Compound & Symmetry & Theory & net magnetic moment μ [μB per atom] \\
\hline
AuCaSrSb & F-43m, No. 216 & r²SCAN & 0.00 \\
LaBN2 & P-6 & r²SCAN & 0.00 \\
V10Ge3Si3 & Fmm2 & r2SCAN+rVV10 & 0.00 \\
CdK5P2 & P-3m1, No. 164 & r²SCAN & 0.00 \\
Ga4InAsP4 & Imm2, No. 44 & HSE & 0.00 \\
InSiTe3 & P-31m & r2SCAN+rVV10 & 0.00 \\
aluminum orthotantalate & P3121, No. 152 & r2SCAN+rVV10 & 0.00 \\
Nb3ZnAgO9 & Cc, No. 9 & r²SCAN & 0.00 \\
HgCuBiSe3 & Pc, No. 7 & r2SCAN+rVV10 & 0.00 \\
Tl2HgSr & P4/mmm, No. 123 & GGA-PBEsol & 0.00 \\
GaBaH5 & P63/m, No. 176 & r²SCAN & 0.00 \\
Ag2Ba & Imma, No. 74 & GGA-PBEsol & 0.00 \\